Computed values

HSE06 on r2SCAN geometries gives an O atom (bonded to 1 In and 2 Ga at 1.86 to 2.15 Å) in In-Ga-O in the amorphous phase (In:Ga at. ratio 1:1) (quenched sample no. 3, free of defects) (remark: such values missed their lab check; a learned potential made the glass) a quadrupole coupling C_Q of ¹⁷O of 5.04 MHz.
r2SCAN with semicore states predicts that an In atom (bonded to 6 O at 2.09 to 2.52 Å) in amorphous InGaZnO4 of low density (5.53 g/cm³) (defect-free, quenched sample 6) (remark: such values missed their lab check, which had only other elements; a learned potential made the glass) has a quadrupole coupling C_Q of ¹¹⁵In of 251 MHz.